Computed values

When the reaction SiI3N(C(CH3)(NCH3))(CH3)* → SiI2N(C(CH3)(NCH3))(CH3)* + I* on Co/Si-terminated CoSi(100) is calculated with harmonic transition-state theory on rev-vdW-DF2 (remark: this method missed its lab check on barriers; a lower, chelated state may have been missed; the saddle is mainly another motion than the bond's breaking), the decadic logarithm of the forward rate coefficient in s⁻¹ at 200 °C is 12.8, the decadic logarithm of the forward rate coefficient in s⁻¹ at 300 °C is 12.9 and the decadic logarithm of the forward rate coefficient in s⁻¹ at 400 °C is 13.0.
When the reaction cyclo[C(CH2CH3)CH2CHCHCHCH]* → PhEt* + H* on Ru(10-11) (PhEt: ethylbenzene) is calculated with harmonic transition-state theory on rev-vdW-DF2 (remark: this method missed its lab check on barriers), the decadic logarithm of the forward rate coefficient in s⁻¹ at 200 °C is 11.2, the decadic logarithm of the forward rate coefficient in s⁻¹ at 300 °C is 11.6, the decadic logarithm of the forward rate coefficient in s⁻¹ at 400 °C is 11.9 and the log10 kb (s⁻¹ per site, unit coverages) at 300 °C is 3.5.
When the reaction Sc(MeCp)2* → Sc(MeCp)* + (MeCp)* on Al/Sc-terminated Al3Sc(111) is calculated with harmonic transition-state theory on RPBE//rev-vdW-DF2 (remark: DFT didn't follow the whole path), the decadic logarithm of the forward rate coefficient in s⁻¹ at 200 °C is 9.4, the decadic logarithm of the forward rate coefficient in s⁻¹ at 300 °C is 10.1, the decadic logarithm of the forward rate coefficient in s⁻¹ at 400 °C is 10.6 and the log10 kb (s⁻¹ per site, unit coverages) at 300 °C is 7.0.
We ran harmonic transition-state theory on rev-vdW-DF2 on SiBrI2(ads) → SiBrI(ads) + I(ads) on Si-terminated TaSi2(10-12) (remark: this method missed its lab check on barriers) and found that its decadic logarithm of the forward rate coefficient in s⁻¹ at 200 °C is 11.7, its decadic logarithm of the forward rate coefficient in s⁻¹ at 300 °C is 11.8 and its decadic logarithm of the forward rate coefficient in s⁻¹ at 400 °C is 11.9.
When the reaction Mo(Cp)* → Mo* + (Cp)* on Si-terminated hexagonal MoSi2(10-11) is calculated with harmonic transition-state theory on RPBE//rev-vdW-DF2 (remark: only an estimate, as no saddle converged), the decadic logarithm of the forward rate coefficient in s⁻¹ at 200 °C is -14.7, the decadic logarithm of the forward rate coefficient in s⁻¹ at 300 °C is -9.9, the decadic logarithm of the forward rate coefficient in s⁻¹ at 400 °C is -6.5 and the log10 kb (s⁻¹ per site, unit coverages) at 300 °C is 9.2.
When the Rh(PF3)_ads → Rh_ads + PF3_ads step on the Al/Rh-terminated RhAl(110) surface is calculated with harmonic transition-state theory on r2SCAN+rVV10//rev-vdW-DF2 (remark: the same calculation in rev-vdW-DF2 missed its lab check on barriers), the decadic logarithm of the forward rate coefficient in s⁻¹ at 200 °C is 2.1, the decadic logarithm of the forward rate coefficient in s⁻¹ at 300 °C is 3.9, the decadic logarithm of the forward rate coefficient in s⁻¹ at 400 °C is 5.1 and the log10 kb (s⁻¹ per site, unit coverages) at 300 °C is 3.9.
When the reaction Al(N(CH3)2)2Cl* → Al(N(CH3)2)2* + Cl* on Al-terminated Al3Ti(110) is calculated with harmonic transition-state theory on rev-vdW-DF2 (remark: this method missed its lab check on barriers), the decadic logarithm of the forward rate coefficient in s⁻¹ at 200 °C is 8.8, the decadic logarithm of the forward rate coefficient in s⁻¹ at 300 °C is 9.5, the decadic logarithm of the forward rate coefficient in s⁻¹ at 400 °C is 10.1, the log10 kb (s⁻¹ per site, unit coverages) at 300 °C is 11.3 and the log10 of the reaction probability per incident gas molecule at 300 °C is 0.0.
We ran harmonic transition-state theory on RPBE//rev-vdW-DF2 on C2H4(ads) → 2 CH2(ads) on Pt(111) and found that its decadic logarithm of the forward rate coefficient in s⁻¹ at 200 °C is -8.7, its decadic logarithm of the forward rate coefficient in s⁻¹ at 300 °C is -4.9, its decadic logarithm of the forward rate coefficient in s⁻¹ at 400 °C is -2.2, its log10 kb (s⁻¹ per site, unit coverages) at 300 °C is 0.6 and its log10 of the reaction probability per incident gas molecule at 300 °C is -16.0.
When the reaction NiCl2* + SiCl3* → NiCl* + SiCl4* on Ni-terminated δ-Ni2Si(100) (axes b < a < c) is calculated with harmonic transition-state theory on rev-vdW-DF2 (remark: this method missed its lab check on barriers; further bonds break past the saddle), the log10 k_fwd (s⁻¹ per site, unit coverages) at 200 °C is 1.0, the log10 k_fwd (s⁻¹ per site, unit coverages) at 300 °C is 3.0, the log10 k_fwd (s⁻¹ per site, unit coverages) at 400 °C is 4.5 and the log10 kb (s⁻¹ per site, unit coverages) at 300 °C is 11.9.
When the reaction Ta(N(CH3)2)5(NH2)* → Ta(N(CH3)2)5(NH)* + H* on N-terminated ε-TaN(10-11) is calculated with harmonic transition-state theory on r2SCAN+rVV10//rev-vdW-DF2 (remark: the same calculation in rev-vdW-DF2 missed its lab check on barriers), the decadic logarithm of the forward rate coefficient in s⁻¹ at 200 °C is 3.6, the decadic logarithm of the forward rate coefficient in s⁻¹ at 300 °C is 5.1, the decadic logarithm of the forward rate coefficient in s⁻¹ at 400 °C is 6.2 and the log10 kb (s⁻¹ per site, unit coverages) at 300 °C is -7.2.
We ran harmonic transition-state theory on RPBE//rev-vdW-DF2 on the decomposition of surface-bound CH2CO to surface-bound CH2C and oxygen adatom on Co(0001) and found that its decadic logarithm of the forward rate coefficient in s⁻¹ at 200 °C is 3.3, its decadic logarithm of the forward rate coefficient in s⁻¹ at 300 °C is 5.0, its decadic logarithm of the forward rate coefficient in s⁻¹ at 400 °C is 6.2, its log10 kb (s⁻¹ per site, unit coverages) at 300 °C is -0.3 and its log10 of the reaction probability per incident gas molecule at 300 °C is -9.5.
When the reaction Al(CH3CH(CH2)CH3)(N(CH3)2)* → Al(CH3CH(CH2)CH3)* + N(CH3)2* on Al-terminated Al3Ta(110) is calculated with harmonic transition-state theory on r2SCAN+rVV10//rev-vdW-DF2 (remark: the same calculation in rev-vdW-DF2 missed its lab check on barriers), the decadic logarithm of the forward rate coefficient in s⁻¹ at 200 °C is 2.1, the decadic logarithm of the forward rate coefficient in s⁻¹ at 300 °C is 4.1, the decadic logarithm of the forward rate coefficient in s⁻¹ at 400 °C is 5.5 and the log10 kb (s⁻¹ per site, unit coverages) at 300 °C is 9.0.
When the reaction BH2OC(CH3)(CHC(CH3)(O))* → acac* + BH2* on Ir(211) (acac: acetylacetonate) is calculated with harmonic transition-state theory on optB88-vdW//rev-vdW-DF2 (remark: the same calculation in rev-vdW-DF2 missed its lab check on barriers; a bond is so stretched that an adsorbate may be little more than its pieces; the barrier may be far too high, as the path may not begin at the reactant's lowest pose; the saddle is mainly another motion than the bond's breaking; further bonds break past the saddle), the decadic logarithm of the forward rate coefficient in s⁻¹ at 200 °C is 3.4, the decadic logarithm of the forward rate coefficient in s⁻¹ at 300 °C is 5.0 and the decadic logarithm of the forward rate coefficient in s⁻¹ at 400 °C is 6.0.
When SiCl2I* ⟶ SiClI* + Cl* at the Si-terminated (011) facet of IrSi (lattice constants b < a < c) is calculated with harmonic transition-state theory on rev-vdW-DF2 (remark: this method missed its lab check on barriers), the decadic logarithm of the forward rate coefficient in s⁻¹ at 200 °C is 12.1, the decadic logarithm of the forward rate coefficient in s⁻¹ at 300 °C is 12.2, the decadic logarithm of the forward rate coefficient in s⁻¹ at 400 °C is 12.3 and the log10 kb (s⁻¹ per site, unit coverages) at 300 °C is 5.6.
When the reaction Ti(CH3NCH2)(N(CH3)2)Cl2* → Ti(N(CH3)2)Cl2* + CH3NCH2* on Al-terminated γ-TiAl(110) is calculated with harmonic transition-state theory on rev-vdW-DF2 (remark: this method missed its lab check on barriers), the decadic logarithm of the forward rate coefficient in s⁻¹ at 200 °C is 7.4, the decadic logarithm of the forward rate coefficient in s⁻¹ at 300 °C is 8.5, the decadic logarithm of the forward rate coefficient in s⁻¹ at 400 °C is 9.3 and the log10 kb (s⁻¹ per site, unit coverages) at 300 °C is 8.3.
When bond scission in SiH3N(CH3)2* yielding SiH2N(CH3)2* + H* on Si-terminated HfSi(210) (axes chosen so that b < c < a) is calculated with harmonic transition-state theory on optB88-vdW//rev-vdW-DF2 (remark: the same calculation in rev-vdW-DF2 missed its lab check on barriers), the decadic logarithm of the forward rate coefficient in s⁻¹ at 200 °C is 12.6, the decadic logarithm of the forward rate coefficient in s⁻¹ at 300 °C is 12.7, the decadic logarithm of the forward rate coefficient in s⁻¹ at 400 °C is 12.8, the log10 kb (s⁻¹ per site, unit coverages) at 300 °C is 10.8 and the log10 of the reaction probability per incident gas molecule at 300 °C is 0.0.
When scission of surface-bound Ti(C6H6)(NH3) into surface-bound Ti(C6H6) and NH3 on the N/Ti termination of TiN(100) is calculated with harmonic transition-state theory on RPBE//rev-vdW-DF2 (remark: the saddle has no imaginary mode on a rigid slab), the decadic logarithm of the forward rate coefficient in s⁻¹ at 200 °C is 11.0, the decadic logarithm of the forward rate coefficient in s⁻¹ at 300 °C is 11.3, the decadic logarithm of the forward rate coefficient in s⁻¹ at 400 °C is 11.5 and the log10 kb (s⁻¹ per site, unit coverages) at 300 °C is 9.0.
We ran harmonic transition-state theory on optB88-vdW//rev-vdW-DF2 on the cleavage of adsorbed SiCl2I into adsorbed SiCl2 and one I adatom on the Si-terminated (021) face of TiSi2 in the C49 structure (lattice constants ordered a < c < b) (remark: the same calculation in rev-vdW-DF2 missed its lab check on barriers; the surface itself rearranges; a bond is so stretched that an adsorbate may be little more than its pieces) and found that its decadic logarithm of the forward rate coefficient in s⁻¹ at 200 °C is 9.4, its decadic logarithm of the forward rate coefficient in s⁻¹ at 300 °C is 10.1 and its decadic logarithm of the forward rate coefficient in s⁻¹ at 400 °C is 10.6.
We ran harmonic transition-state theory on RPBE//rev-vdW-DF2 on CHCHCHCHCH(ads) → CHCHCHCCH(ads) + H(ads) on Si-terminated NbSi2(10-12) and found that its decadic logarithm of the forward rate coefficient in s⁻¹ at 200 °C is 6.3, its decadic logarithm of the forward rate coefficient in s⁻¹ at 300 °C is 7.5, its decadic logarithm of the forward rate coefficient in s⁻¹ at 400 °C is 8.3 and its log10 kb (s⁻¹ per site, unit coverages) at 300 °C is 3.5.
We ran harmonic transition-state theory on r2SCAN+rVV10//rev-vdW-DF2 on *MoF6 + *SiCl3 → *MoF5 + *SiCl3F on Si-terminated Mo3Si(110) (remark: the same calculation in rev-vdW-DF2 missed its lab check on barriers; the saddle is only one stage's, and another may be higher; DFT didn't follow the whole path) and found that its log10 k_fwd (s⁻¹ per site, unit coverages) at 200 °C is 0.2, its log10 k_fwd (s⁻¹ per site, unit coverages) at 300 °C is 2.0, its log10 k_fwd (s⁻¹ per site, unit coverages) at 400 °C is 3.3 and its log10 kb (s⁻¹ per site, unit coverages) at 300 °C is -0.2.
When the reaction HCOOH* → HCOO* + H* on Mo(110) precovered with 10.7 F per nm² (1.12 nm² cell) is calculated with harmonic transition-state theory on RPBE//rev-vdW-DF2 (remark: the layer rearranges into a higher form than its reference, and a lower one may exist; the layer has a lower arrangement that the search missed; the barrier may be too high, as the path starts above the reactants' lowest state), the decadic logarithm of the forward rate coefficient in s⁻¹ at 200 °C is 7.7, the decadic logarithm of the forward rate coefficient in s⁻¹ at 300 °C is 8.8, the decadic logarithm of the forward rate coefficient in s⁻¹ at 400 °C is 9.6 and the log10 kb (s⁻¹ per site, unit coverages) at 300 °C is -0.2.
We ran harmonic transition-state theory on r2SCAN+rVV10//rev-vdW-DF2 on the reaction (Cp)* + O* → cyclo[CCHCHCHCH]* + OH* on Rh(111) (remark: the same calculation in rev-vdW-DF2 missed its lab check on barriers; the slab's lower magnetic state isn't used) and found that its log10 k_fwd (s⁻¹ per site, unit coverages) at 200 °C is -4.6, its log10 k_fwd (s⁻¹ per site, unit coverages) at 300 °C is -1.4, its log10 k_fwd (s⁻¹ per site, unit coverages) at 400 °C is 0.8 and its log10 kb (s⁻¹ per site, unit coverages) at 300 °C is 5.9.
We ran harmonic transition-state theory on RPBE//rev-vdW-DF2 on the reaction TiI2* → TiI* + I* on Si-terminated TiSi(210) (axes b < c < a) and found that its decadic logarithm of the forward rate coefficient in s⁻¹ at 200 °C is -0.4, its decadic logarithm of the forward rate coefficient in s⁻¹ at 300 °C is 1.9, its decadic logarithm of the forward rate coefficient in s⁻¹ at 400 °C is 3.6 and its log10 kb (s⁻¹ per site, unit coverages) at 300 °C is 10.2.
We ran harmonic transition-state theory on RPBE//rev-vdW-DF2 on the reaction Al(CH3CH(CH2)CH3)2Cl* → Al(CH3CH(CH2)CH3)Cl* + CH3CH(CH2)CH3* on Al/Ni-terminated NiAl(110) and found that its decadic logarithm of the forward rate coefficient in s⁻¹ at 200 °C is 9.5, its decadic logarithm of the forward rate coefficient in s⁻¹ at 300 °C is 10.1, its decadic logarithm of the forward rate coefficient in s⁻¹ at 400 °C is 10.5, its log10 kb (s⁻¹ per site, unit coverages) at 300 °C is 9.3 and its log10 of the reaction probability per incident gas molecule at 300 °C is -9.5.